formula; system; theory; remark; energy difference ΔE relative to the polar phase [meV per 4-atom cell]
SnS-type GeSe monolayer; at +2% biaxial strain, in a form with the cell's two metals shifted opposite ways, on the polar form's lattice; r2SCAN+rVV10; not checked against measurements; 217.40